Computed values

Compound; Case; Method; Remark; ⁷¹Ga quadrupolar coupling constant C_Q [MHz]
amorphous InGaZnO₄ (a-InGaZnO₄); "Ga atom (bonded to 4 O; 3.33 Å from the defect) at interstitial H (charge -1; as H on metal; nearest metals Ga at 1.6 Å, Ga at 2.1 Å, Zn at 3.3 Å, In at 3.3 Å and Ga at 3.3 Å)"; LAK on r2SCAN geometries; "such values missed their lab check; a learned potential made the glass; usually not the lowest form at this charge"; 11.1